{"formula": "adsorbate-free α-Al2O3(0001)", "case": "ordered monolayer of the thiol C11H24S (R-SH → RS* + H*, R = undecyl, H* on a surface anion), 5.11 molecules per square nanometre, with 1 in the computational cell", "xc": "BEEF-vdW on rev-vdW-DF2 geometries", "remark": "not checked against measurements", "per-molecule reaction energy ΔE_r (from the uncoated surface and gaseous reactant, ΔE_r < 0 favorable) [eV]": -1.85}
{"formula": "clean monoclinic WO3(001)", "case": "ordered monolayer of the thiol C12H26S (R-SH → RS* + H*, R = dodecyl, H* on a surface anion), 1.84 molecules per square nanometre, with 1 in the computational cell", "xc": "optB88-vdW on rev-vdW-DF2 geometries", "remark": "not checked against measurements; protons moved, so the layer isn't quite the equation's product", "per-molecule reaction energy ΔE_r (from the uncoated surface and gaseous reactant, ΔE_r < 0 favorable) [eV]": -2.20}
{"formula": "Si(111) surface whose outermost atoms are each bonded to one terminal H", "case": "ordered monolayer of the alkene C14H12 (Si-H* + R-CH=CH2 → Si-CH2CH2R*, R = biphenyl-4-yl), 3.91 molecules per square nanometre, with 2 in the computational cell", "xc": "optB88-vdW on rev-vdW-DF2 geometries", "remark": "not checked against measurements", "per-molecule reaction energy ΔE_r (from the uncoated surface and gaseous reactant, ΔE_r < 0 favorable) [eV]": -2.29}
{"formula": "unmodified copper (100)", "case": "ordered monolayer of the phosphonic acid C18H39O3P (R-PO(OH)2 → RPO3H* + ½ H2, R = octadecyl), 5.26 molecules per square nanometre, with 2 in the computational cell", "xc": "rev-vdW-DF2", "remark": "not checked against measurements; a proton has passed between the heads, so the equation gives their average form", "per-molecule reaction energy ΔE_r (from the uncoated surface and gaseous reactant, ΔE_r < 0 favorable) [eV]": -3.18, "area-normalized reaction energy with respect to the uncoated substrate and the vapor (negative values favorable) [eV/nm²]": -16.7}